First-principles data

A slab cut parallel to the (100) plane of InNiPdSb (about 7 Å thick (on the ordered crystal's own axes), with Au for the outermost In) was studied in optB86b-vdW, where its density of states within about 0.2 eV of the Fermi energy equals 0.636 states/eV per atom.
Within DFT (PBEsol), Al4AsSb3 (No. 215) is found to have a unit-cell parameter a of 6.047 Å, a density of 4.117 g/cm^3, a nearest-neighbor distance averaged over all atoms of 2.567 Å and a mean bond length at the Al site for 4-fold coordination of 2.620 Å.